First-principles data

Calculations on mode I cleavage on (100) in BeSe (space group #216) (split across an interplanar gap of 1.29 Å, exposing selenium on one face and beryllium on the opposite face) with r2SCAN (remark: not checked against measurements) yield a critical cleavage stress σc for rigid separation of 33.2 GPa and a critical opening δc at peak cohesive stress of 0.9 Å.

Calculations on mode I cleavage on (10-10) in LiNbO3 (space group #161) (LiNbO3-type structure, a corrugated cut whose sides interlock by 0.24 Å, with O outermost on one side and Li and O on the other) with PBEsol on rescaled r²SCAN geometries (remark: not checked against measurements) yield a maximum traction under rigid separation (estimated at the r2SCAN peak-traction opening) of 35.4 GPa.